AgZnAlSe3 (space group P1) / DFT (PBEsol) / highest Γ-point phonon frequency of the simulation cell 378.4 cm^-1